Calculated properties

Compound & Case & Functional & Remark & Forward barrier on the proposed reaction coordinate, measured from the adsorbed reactant [eV] & Ea,app along the proposed path (gas-phase reactant as reference) [eV] \\
\hline
reaction Ir(cod)(Cp)* → Ir(Cp)* + cod* on Ir(211) precovered with 7.7 CO per nm² & 1.82 nm² cell, cod: 1,5-cyclooctadiene & rev-vdW-DF2 & this method missed its lab check on clean surfaces' barriers; the barrier may be too high, as the path starts above the reactants' lowest state; no saddle was found on the path & 5.90 & 4.23 \\